[DFT (r2SCAN)] NbGaAl2 [I-4m2]: electrons per atom (filled shells, Nb 4d) = 4.8, band centre from the Fermi level (filled shells, Nb 4d) = -2.40 eV, electrons per atom (filled shells, Ga 4s) = 0.9, band centre from the Fermi level (filled shells, Ga 4s) = -7.31 eV, electrons per atom (filled shells, Ga 4p) = 2.3, band centre from the Fermi level (filled shells, Ga 4p) = -3.89 eV
[r2SCAN+rVV10] C₁₃H₁₀O₄S₂ [P2₁/m, No. 11]: electrons per atom (filled shells, C 2p) = 2.7, band centre from the valence band top (filled shells, C 2p) = -5.01 eV, electrons per atom (filled shells, H 1s) = 0.7, band centre from the valence band top (filled shells, H 1s) = -5.57 eV, electrons per atom (filled shells, O 2p) = 4.6, band centre from the valence band top (filled shells, O 2p) = -3.94 eV
[r2SCAN+rVV10 shifted to the HSE06 gap] C2H3BF4LiN [P21/c]: refractive index at 589 nm (at 47° from c) = 1.38, refractive index at 589 nm (along b) = 1.45, refractive index at 589 nm (at 40° from a) = 1.48
[r2SCAN+rVV10 shifted to the HSE06 gap] C₂₈H₂₂N₂Nd₂O₁₈ [P1̄, No. 2] (remark: 4f levels left out): onset of direct absorption at 1 per μm = 4.13 eV, theoretical onset above band gap = 0.05 eV, onset of direct absorption at 10 per μm = 4.13 eV, direct absorption at 589 nm = 0.00 per μm, efficiency of an ideal solar cell 0.5 μm thick by direct absorption = 0.0 %
[DFT (r2SCAN)] Gd3 Li4 Pb4 [Immm, No. 71]: magnetic moment = 0.00 μB/atom
[r2SCAN+rVV10] O4 Rb5 Sm1 [Pmmn, No. 59]: electrons per atom (filled shells, Rb 4p) = 6.0, band centre from the valence band top (filled shells, Rb 4p) = -10.60 eV, electrons per atom (filled shells, Sm 5d) = 1.6, band centre from the valence band top (filled shells, Sm 5d) = -1.10 eV, electrons per atom (filled shells, O 2p) = 5.2, band centre from the valence band top (filled shells, O 2p) = -0.70 eV
[r2SCAN+U] F7 V1 Y1 [P2₁/c, No. 14]: hole mass (along b) = 4.1 m_e, hole mass (along c) = 9.8 m_e
[DFT (r2SCAN)] Ti6CN3 [P21/m]: interband ε2 (0.5 eV) = 59, interband ε2 (0.75 eV) = 46, interband ε2 (1 eV) = 35, interband ε2 (1.25 eV) = 29, interband ε2 (1.5 eV) = 26, interband ε2 (2 eV) = 20
[DFT (r2SCAN)] Ga3 Y5 [P4/ncc, No. 130]: plasma frequency = 1.65 eV, rms Fermi velocity = 1.95 ×10⁵ m/s, resistivity times mean free path = 38.6 ×10⁻¹⁶ Ω m², lowest plasma frequency = 1.47 eV, highest plasma frequency = 1.74 eV, resistivity times mean free path along best axis = 35.4 ×10⁻¹⁶ Ω m²
[DFT (r2SCAN)] Mg4Co [Ibam]: states at the Fermi level = 0.36 per eV per atom
[DFT (r2SCAN)] Ga1 S5 Sr2 Ti1 [Cmc2₁, No. 36]: mean Bader basin volume (Sr) = 18.4 Å³, mean Bader basin volume (Ga) = 12.1 Å³, mean Bader basin volume (Ti) = 10.5 Å³, mean Bader basin volume (S) = 28.4 Å³
[r2SCAN+U shifted to the HSE06 gap] MnHf(AsO4)2 [I-4m2]: refractive index at 589 nm (across c) = 1.88, refractive index at 589 nm (along c) = 2.00